compound; space group; method; calculated band gap [eV]; measured
CaAl4S7; Pmn21; HSE; 4.52; -
KYRuH6; F-43m; HSE; 3.67; -
ZrGe2; Cmcm; r2SCAN+rVV10; 0.00; band gap 0 eV (oC12 (ZrSi2), a metal, no gap)
K2Th2Se5; Cmce; HSE; 1.48; -